DFT results

Crystal & Symmetry & Case & Theory & Result \\
\hline
Mg2Zn2S3Se & P3m1 & substitutional Sb impurity at the S site (next to 1 Mg and 3 Zn), +1.6% biaxial strain in the (0001) plane (indexed on the ordered cell), 8.33% Sb doping & PBEsol & lattice constant a 4.007 Å; lattice constant c 12.94 Å; mean distance from the doped site to its 4 nearest neighbours 2.638 Å; change in volume per atom 1.896 % \\
Ni3Sn4(001) & C2/m & 10.2 Å thick layer & MACE-MPA-0 (machine-learned potential) & surface energy 0.84 J/m2 \\